Calculated properties

formula & symmetry & system & functional & remark & result \\
\hline
CuSiO$_3$ & Pmma & - & PET-OMat-S+D3(BJ) (machine-learned potential) & not the ground state & minimum optical phonon frequency ω$_{min}$ at the Γ point (imaginary modes negative) 72.81 cm⁻¹ \\
Rb2ZrCl2Br4 & C2/m & - & r²SCAN & - & unit-cell parameter a 12.58 Å; unit-cell parameter b 7.544 Å; c 6.252 Å; ρ 3.674 g/cc; average nearest-neighbor distance 2.755 Å; cell angle beta (conventional cell) 96.24 ° \\
Ag$_6$As$_2$O$_6$SeS & R3 & - & r2SCAN+D3(BJ) & - & electron band mass 0.23 m0 \\
Mg$_2$Cd$_4$ZnSe$_7$ & R3m & - & HSE & - & computed band gap 1.88 eV \\
Cd$_5$MgSe$_3$Te$_3$ & P3m1 & - & r²SCAN & doubtful & phonon thermal conductivity perpendicular to the c-axis at room temperature 4.263 W/mK \\
BeZnTe$_2$ & P$\bar{4}$m2 & +1.6% strain applied along the [110] axis & HSE & - & computed band gap 2.56 eV \\
Cd$_5$HgS$_4$Te$_2$ & P1 & - & r²SCAN & without LO-TO splitting & highest-frequency Γ mode without LO–TO splitting 278 cm⁻¹ \\
OsSi$_4$P$_4$ & P1 & - & TASK & - & computed band gap 1.88 eV \\